RPBE//r2SCAN+rVV10 predicts that a neutral S atom on N's site in GaN(0001) surface with hydrogen adatoms (θ_H = 0.75 ML, cell area 1.05 nm²) (remark: r2SCAN+rVV10 missed its lab check; the polar slab has an unscreened field; the reference has a trapped carrier, so it depends on that one's depth) has a segregation energy, 6th atomic layer → 2nd atomic layer (negative = favourable) of -1.29 eV and a segregation energy from layer 6 to layer 4, negative if favorable of -0.43 eV.
ωB97M-V//r2SCAN+rVV10 predicts that a neutral Y atom on Ga's site in clean GaN(000-1) with a 2×2 Ga-adatom reconstruction (1.05 nm² simulation cell) (remark: r2SCAN+rVV10 missed its lab check) has a segregation energy, 6th atomic layer → 2nd atomic layer (negative = favourable) of -2.54 eV and a segregation energy from layer 6 to layer 4, negative if favorable of -0.11 eV.
HSE06-D3(BJ)//r2SCAN+rVV10 predicts that a neutral As atom on N's site in GaN(0001) surface with hydrogen adatoms (θ_H = 0.75 ML, cell area 1.05 nm²) (remark: r2SCAN+rVV10 missed its lab check) has a segregation energy, 6th atomic layer → 2nd atomic layer (negative = favourable) of -1.62 eV.